First-principles data

## hexagonal Co2SnSb (space group P-6m2, #187), (11-22) surface plane
DFT (r2SCAN) results
remark: on (11−22), nearest to Co
energy barrier for dissociating gaseous H2 on the surface (r²SCAN): 0.08 eV

## Ba7Ta6O21 (space group R-3m), (0001) surface
DFT (r2SCAN) results
remark: on (0001), next to Ba, O and Ta
energy barrier for dissociating gaseous H2 on the surface (r²SCAN): 2.05 eV
kinetic barrier to dissociation of surface-bound H2 with the r2SCAN meta-GGA: 2.16 eV
transition-state (TS) energy for H2 splitting at the r2SCAN level: 2.05 eV

## orthorhombic Ba2GeSiN4 (space group Cmc21, #36), (0 1 0) surface plane
DFT (r2SCAN) results
remark: on (010), with the saddle 0.07 eV below the gas
energy barrier for dissociating gaseous H2 on the surface (r²SCAN): 0 eV

## orthorhombic silver aluminum sulfide (space group Pna21, #33), (0 1 0) surface plane
DFT (r2SCAN) results
remark: on (010), next to Al and S
energy barrier for dissociating gaseous H2 on the surface (r²SCAN): 0.95 eV
kinetic barrier to dissociation of surface-bound H2 with the r2SCAN meta-GGA: 1.04 eV
transition-state (TS) energy for H2 splitting at the r2SCAN level: 0.95 eV
r2SCAN dissociative adsorption energy of H2 (adjacent fragments): 0.01 eV